Simulation summary

Q: What does DFT (r2SCAN) give for a Pb_Bi center in BiInNi₂O₆ [R3] (site fraction 1/4)?
A: The mean density of states in a window of roughly ±0.4 eV centred on E_F is 0.253 states/eV per atom, the spin polarisation in the vicinity of the Fermi level is 55.83 %, the total magnetization of the cell is 9.004 Bohr magnetons and the largest single-site spin moment (m_max) is 1.402 Bohr magnetons.

Q: What does DFT (r2SCAN) give for Si₂GeC₂ [Cm]?
A: The atomic volume is 12.3 Å³ per atom.

Q: What does rSCAN give for Cs₂MgMnF₆ [P4/mmm]?
A: The largest single-site spin moment (m_max) is 4.624 Bohr magnetons.

Task: estimate the PET-OMat-S (machine-learned potential) result for Ni₉Ga₃B₂C [P3̄m1].
Answer: atomic volume 11.0 Å³ per atom

Q: What does vdW-DF-cx give for the (100) surface plane of MgGa₂GeN₄ [I4̄2m] (11.4 Å thick)?
A: The IP is 6.00 eV.

Task: estimate the DFT (r2SCAN) result for a Hf_La center (13-fold site) in La₃Zn₂ [I4/mmm] (site fraction 1/15).
Answer: mean density of states in a window of roughly ±0.4 eV centred on E_F 0.956 states/eV per atom

Q: What does DFT (PBEsol) give for Ba₂Pt₃AuGa₄ [P4̄m2]?
A: The mean density of states in a window of roughly ±0.4 eV centred on E_F is 0.545 states/eV per atom.

Task: estimate the DFT (PBEsol) result for the (100) surface plane of CsCuCoS₂ [I4̄m2] (5.7 Å thick) (remark: doubtful).
Answer: spin polarisation in the vicinity of the Fermi level -12.60 %

Task: estimate the SCAN+rVV10 result for the (101) surface plane of NbPd [P4/mmm] (11.5 Å thick).
Answer: specific surface energy 2.42 J/m²

Task: estimate the r2SCAN+D3(BJ)-ATM result for a nanosheet of InSbS₃ [C2/m] (layer count 1).
Answer: direction-averaged hole mass m_h (harmonic mean) 0.814 mₑ

Task: estimate the OFR2 result for Mg₃Au₂Zn [P4/mmm].
Answer: mean density of states in a window of roughly ±0.2 eV centred on E_F 0.278 states/eV per atom

Task: estimate the hybrid DFT (HSE06) result for the (100) surface of LaNiRhSn2 [P4/nmm] (8.8 Å film).
Answer: theoretical energy gap 0.00 eV

Q: What does WC give for strontium hafnium oxide [Cmcm]?
A: The theoretical largest gap near E_F is 3.860 eV and the theoretical E_LUMO − E_HOMO is 3.860 eV.
When SrHfO3 (cubic perovskite, Pm-3m) is measured, the band gap is 6.1 eV.

Q: What does MACE-MPA-0 (machine-learned potential) give for a neutral V_Ir center (site 2 of 2) in BaIr [P6₃/mmc] (iridium-rich, 32 atoms/cell)?
A: The defect formation enthalpy ΔH_f is 0.95 eV.

Task: estimate the DFT (PBEsol) result for a neutral V_Al center (5-fold site) in Ca₂Au₄InAl₃ [P4̄m2] (30-atom cell, μ_i = μ_i(pure element)) (remark: doubtful).
Answer: defect formation enthalpy ΔH_f 1.48 eV

Task: estimate the DFT (r2SCAN) result for the (101̄0) surface plane of ZrNi₃Zn₂ [P3̄m1] (7.2 Å thick).
Answer: specific surface energy 1.81 J/m²

Task: estimate the DFT (PBEsol) result for the (100) surface of YFeCrSi2 [I-4m2] (5.8 Å film).
Answer: net spin moment 0.66 μB per atom

Q: What does DFT (r2SCAN) give for the (100) surface plane of Cd₅SSe₄ [Immm] (3.9 Å thick)?
A: The IP is 5.78 eV.

Q: What does MACE-MPA-0 (machine-learned potential) give for Rh₂AgSi [P4/mmm]?
A: The formation energy is -0.47 eV atom⁻¹.

Q: What does MACE-MPA-0+D3(BJ) (machine-learned potential) give for a neutral V_O center (next to 3 Sc and 1 Y) in Y₄Sc₂O₉ [C2/m] (30-atom cell, μ_i = μ_i(pure element))?
A: The defect formation enthalpy ΔH_f is 6.03 eV.

Q: What does hybrid DFT (HSE06) give for a neutral Zn vacancy (next to 4 Zn and 4 Zr) in ZrAuZn2 [F-43m] (32-atom cell)?
A: The mean density of states in a window of roughly ±0.4 eV centred on E_F is 0.247 states/eV per atom.

Q: What does hybrid DFT (HSE06) give for Ag₂HgSI₂ [Cmc2₁]?
A: The theoretical energy gap is 2.37 eV.

Task: estimate the PET-MAD-S 1.6 (machine-learned potential) result for Nb₂TaV₂Al [C2/m].
Answer: polycrystalline shear modulus in the Voigt-Reuss-Hill approximation 68.62 GPa, Young's modulus (Voigt–Reuss–Hill average) 178.7 GPa, maximum zone-centre phonon frequency ω_max of the modelled cell 455.9 cm-1, enthalpy of mixing ΔH_mix from the R3̄m end members Nb₂V₃Al and Nb₂Ta₃Al -5.417 meV/atom, Hill-averaged Poisson ratio 0.302 and longitudinal wave speed c_L in a polycrystal 5.392 km/s

Q: What does DFT (PBEsol) give for the (110) surface plane of CaSc₂Pt₃ [P4/mmm] (9.2 Å thick)?
A: The work function is 3.43 eV.

Task: estimate the PBEsol+D3 result for SiC [Amm2].
Answer: theoretical direct band gap 0.287 eV
Experiment gives SiC (cubic, F-43m) a smallest direct gap of 6.0 eV (300 K).

Task: estimate the DFT (PBEsol) result for MnRhTe [F4̄3m] (remark: without LO-TO splitting).
Answer: maximum zone-center phonon frequency (no LO-TO splitting) 207 cm-1

Q: What does DFT (PBEsol) give for a Lu_Er center in ErAuCu₄ [F4̄3m] (site fraction 1/4)?
A: The substitutional energy is -0.19 eV.

Q: What does DFT (PBEsol) give for a Cd_Au center in Lu₂Au₂In [P4/mbm] (site fraction 1/12)?
A: The mean density of states in a window of roughly ±0.4 eV centred on E_F is 0.519 states/eV per atom.

Task: estimate the DFT (LDA) result for V substituting for Ge in Ge [P-3m1] (1 in 36) (remark: doubtful: it includes the strain energy of another functional's geometry).
Answer: substitutional energy 2.51 eV

Q: What does DFT (r2SCAN) give for a neutral V_N center (site 8 of 8) in ZnN₆ [C2] (simulation box of 42 atoms)?
A: The total magnetization of the cell is 1 Bohr magnetons and the largest single-site spin moment (m_max) is 0.197 Bohr magnetons.

Task: estimate the HISS result for a neutral Si vacancy (site 9 of 9) in GeSi9C2 [Pmm2] (48-atom cell).
Answer: mean density of states in a window of roughly ±0.4 eV centred on E_F 0.072 states/eV per atom

Task: estimate the hybrid DFT (HSE06) result for a neutral V_N center (site 2 of 4) in Ti₃Nb₂CN₄ [I4mm] (simulation box of 50 atoms).
Answer: mean density of states in a window of roughly ±0.4 eV centred on E_F 0.305 states/eV per atom